Simulation summary

Within HSE06, Sn2Pb3Si3 (Cmm2) (+0.5% biaxial strain in the (001) plane) is found to have a theoretical band gap of 0.00 eV.